Computed values

| formula | symmetry | functional | result |
|---|---|---|---|
| tetragonal Zr2VAg | P4/mmm, no. 123 | DFT (LDA) | density of states within about 0.2 eV of the Fermi level 1.061 states/eV per atom; mean Fermi velocity 2.995 10⁵ m/s |
| U3Si | I4/mcm | DFT-HSE06 | density of states within about 0.2 eV of the Fermi level 1.023 states/eV per atom |